First-principles data

Q: What does r2SCAN+rVV10 give for a face-centered cubic Al (111)/orthorhombic Sc2S3 (001) stack (remark: this method failed a lab check: work of separation)?
A: The work of separation is 0.710 J/m².

Q: What does r2SCAN+rVV10 give for a cubic GaP (111)B/rhombohedral Bi2Te2Se (0001) stack, lattice match 2?
A: The work of separation is 0.425 J/m², the shortest distance across is 2.65 Å and the interface dipole is 0.484 eV.

Task: estimate the r2SCAN+rVV10 result for a hexagonal Mg (10-10)/tetragonal Cr5B3 (112) stack.
Answer: work of separation 2.90 J/m², shortest distance across 2.38 Å and contact potential -1.30 eV

Q: What does r2SCAN+rVV10 give for Fm-3m NaBr(110) on I4/mmm La2O2Te(103)?
A: The work of separation is 0.580 J/m², the shortest distance across is 2.34 Å and the interface dipole is -0.162 eV.

Task: estimate the r2SCAN+rVV10 result for an orthorhombic TiSi (001)/cubic TaN (100) stack, lattice match 2.
Answer: work of separation 2.77 J/m², shortest distance across 2.09 Å and contact potential 0.858 eV

Task: estimate the r2SCAN+rVV10 result for a L12 ScRh3 (110)/trigonal Sb2Te (0001) stack.
Answer: work of separation 2.73 J/m², shortest distance across 2.53 Å and contact potential 0.109 eV

Task: estimate the r2SCAN+rVV10 result for a cubic SrO (100)/rhombohedral Bi2GeTe4 (0001) stack.
Answer: work of separation 0.335 J/m², shortest distance across 3.49 Å and interface dipole -0.537 eV

Q: What does r2SCAN+rVV10 give for a cubic Ge (100)/hexagonal BN (0001) stack, lattice match 2?
A: The work of separation is 0.239 J/m², the shortest distance across is 3.24 Å and the interface dipole is 0.277 eV.

Task: estimate the r2SCAN+rVV10 result for a pyrite-type PdSb2 (110)/body-centered cubic W (110) stack, lattice match 3.
Answer: work of separation 3.36 J/m², shortest distance across 2.66 Å and contact potential -0.642 eV

Q: What does r2SCAN+rVV10 give for a tetragonal WSi2 (001)/orthorhombic LaInO3 (100) stack (remark: this method failed a lab check: work of separation)?
A: The work of separation is 2.46 J/m².

Task: estimate the r2SCAN+rVV10 result for R3m Sb2TeSe2(0001) on Pnma GeS(001).
Answer: work of separation 0.234 J/m², shortest distance across 3.34 Å and interface dipole -0.221 eV

Task: estimate the r2SCAN+rVV10 result for a film of NiAl (110) on W2C (111) (ζ-Fe2N structure).
Answer: work of separation 3.01 J/m², work of adhesion (at most twice the metal's surface energy) 3.01 J/m² and spacing 1.78 Å

Q: What does r2SCAN+rVV10 give for a trigonal Si3N4 (10-10)/cubic Si (100) stack, lattice match 2?
A: The work of separation is 2.05 J/m², the shortest distance across is 1.78 Å and the interface dipole is -1.33 eV.

Task: estimate the r2SCAN+rVV10 result for a hexagonal Ti2AlC (0001)/cubic BaO (100) stack (remark: this method failed a lab check: work of separation).
Answer: work of separation 1.81 J/m²

Q: What does r2SCAN+rVV10 give for an orthorhombic Y3TaO7 (100)/cubic PbSe (110) stack?
A: The work of separation is 0.793 J/m², the shortest distance across is 2.17 Å and the interface dipole is -1.79 eV.

Q: What does r2SCAN+rVV10 give for a face-centered cubic Au (111)/tetragonal Nb5Ge3 (110) stack?
A: The work of separation is 3.25 J/m², the shortest distance across is 2.69 Å and the contact potential is 1.33 eV.

Q: What does r2SCAN+rVV10 give for Fm-3m Ag(111) on R-3 MgPSe3(0001) (remark: this method failed a lab check: work of separation)?
A: The work of separation is 0.473 J/m².

Q: What does r2SCAN+rVV10 give for an orthorhombic SnS (100)/cubic Ge (110) stack, lattice match 2?
A: The work of separation is 0.570 J/m², the shortest distance across is 2.33 Å and the interface dipole is -0.616 eV.

Q: What does r2SCAN+rVV10 give for Pm-3m LaPd3(110) on R3m BaTiO3(11-20) (remark: this method failed a lab check: work of separation)?
A: The work of separation is 1.89 J/m².

Q: What does r2SCAN+rVV10 give for a film of Co (0001) on BaSO4 (001) (baryte structure) (remark: this method failed a lab check: a work of adhesion's change between two substrates)?
A: The work of separation is 0.520 J/m², the work of adhesion (at most twice the metal's surface energy) is 0.516 J/m² and the contact angle is 143 degrees.

Q: What does r2SCAN+rVV10 give for an orthorhombic Ba2ZnSb2 (110)/rhombohedral Y6WO12 (11-20) stack?
A: The work of separation is 1.15 J/m², the shortest distance across is 2.61 Å and the interface dipole is 1.02 eV.

Task: estimate the r2SCAN+rVV10 result for an α-GaGeTe (0001)/tetragonal BaSe3 (101) stack, lattice match 2.
Answer: work of separation 0.291 J/m², shortest distance across 3.31 Å and interface dipole 0.132 eV

Task: estimate the r2SCAN+rVV10 result for a hcp Er (10-10)/monoclinic CoGe (001) stack.
Answer: work of separation 4.06 J/m², shortest distance across 2.51 Å and contact potential -0.477 eV

Q: What does r2SCAN+rVV10 give for a tetragonal NbTe4 (100)/cubic AuZn (110) stack?
A: The work of separation is 0.841 J/m², the shortest distance across is 2.73 Å and the contact potential is -0.0595 eV.

Task: estimate the r2SCAN+rVV10 result for Pm-3n W(100) on Fm-3m Au(111), fit 3.
Answer: work of separation 3.94 J/m², shortest distance across 2.70 Å and contact potential -0.0610 eV

Q: What does r2SCAN+rVV10 give for an orthorhombic perovskite NaMgF3 (101)/cubic RbBr (100) stack?
A: The work of separation is 0.331 J/m², the shortest distance across is 2.81 Å and the interface dipole is 0.190 eV.

Task: estimate the r2SCAN+rVV10 result for a hexagonal CrSb (10-10)/body-centered cubic Nb (110) stack.
Answer: work of separation 2.68 J/m², shortest distance across 2.74 Å and contact potential 0.349 eV

Q: What does r2SCAN+rVV10 give for a rhombohedral KYS2 (0001)/rhombohedral NaYS2 (0001) stack?
A: The work of separation is 1.32 J/m², the shortest distance across is 2.99 Å and the interface dipole is -1.57 eV.

Task: estimate the r2SCAN+rVV10 result for a cubic PbTiO3 (110)/orthorhombic Ag2GeO3 (001) stack.
Answer: work of separation 1.43 J/m², shortest distance across 2.02 Å and interface dipole -1.20 eV

Task: estimate the r2SCAN+rVV10 result for an orthorhombic Cu2SnTe3 (010)/tetragonal TeO2 (101) stack (remark: this method failed a lab check: work of separation).
Answer: work of separation 0.255 J/m²

Task: estimate the r2SCAN+rVV10 result for a cubic LaTe (100)/cubic HfRu (100) stack, lattice match 2.
Answer: work of separation 2.66 J/m², shortest distance across 2.34 Å and contact potential -1.12 eV

Q: What does r2SCAN+rVV10 give for R-3m TlBiS2(0001) on P-3m1 ZrS2(0001)?
A: The work of separation is 0.196 J/m², the shortest distance across is 3.22 Å and the interface dipole is -0.855 eV.